Simulation summary

1. 3.0×10²¹ cm⁻³ Tl-doped SiC (polytype 4H, P63mc, C-site dopant fraction 6.25%), neutral dopants periodically arranged on hexagonal sites (4 Si neighbors, symmetry 3m), undoped lattice constants from r2SCAN, SOC omitted: LAK on r²SCAN geometries (remark: not checked against measurements; the structure may be peculiar to so small a cell; another form is close in energy, and other methods may prefer it) mean energy of the Tl p level in the conduction band above the valence band edge 3.42 eV, bottom of the Tl p level in the conduction band (above the valence band edge) 2.91 eV, highest energy of the Tl p-derived level in the conduction band, above the VBM 3.86 eV, filling of the conduction-band Tl p level 0.0 %, share on Tl of the Tl p level in the conduction band 34 %